Calculated properties

Formula & Symmetry & Theory & Direction-averaged hole mass m$_{h}$ (harmonic mean) [m0] \\
\hline
SnSi$_{4}$C$_{5}$ & R3m & DFT (PBEsol) & 0.582 \\